Calculated properties

The manganese interstitial in As2Se3 (space group C2/m) was studied in r²SCAN+rVV10, where its nearest-neighbour distance d_NN of Mn (neighbour: Se), charge +2 equals 2.64 angstrom and its nearest-neighbour distance d_NN of Mn (neighbour: Se), charge -1 equals 2.39 angstrom.